Compound & Symmetry & System & Method & ⟨d(C–C)⟩ over 4 C neighbors of the defect C [Å] & Average P–C bond length over 4 bonds to the defect P [Å] & net spin magnetic moment [Bohr magnetons] \\
\hline
4H-SiC & P6₃mc & C antisite on the Si site paired with P at the Si position, polytype 4H, defect charge +1, local symmetry C1 & DFT-r2SCAN & 1.684 & 1.837 & 0 \\